We ran LAK with a full core hole on r2SCAN geometries on an O atom (neighbours Ga at 1.83 Å (which has 4 O), Zn at 1.95 Å (4 O), In at 2.06 Å (5 O); 2.53 Å from the defect) at an O vacancy (charge 0; the missing O was bonded to 1 In and 2 Zn; nearest metals Zn at 1.9 Å, In at 1.9 Å, Zn at 2.3 Å, Ga at 2.8 Å and Ga at 3.0 Å) in amorphous-phase InGaZnO4 (broadening width 1 eV, energies corrected to reproduce the experimental peak in ZnO) (remark: not checked against measurements; a learned potential made the glass) and found that its X-ray absorption cross-section σ at O K-edge peak 1 of 4 is 0.71 Mb, its O K-edge absorption cross section at the 2nd of 4 peaks is 0.77 Mb, its peak absorption cross section σ_peak at the oxygen K edge (3rd peak out of 4) is 0.88 Mb and its oxygen K-edge X-ray absorption cross section at peak 4 of 4 is 0.36 Mb.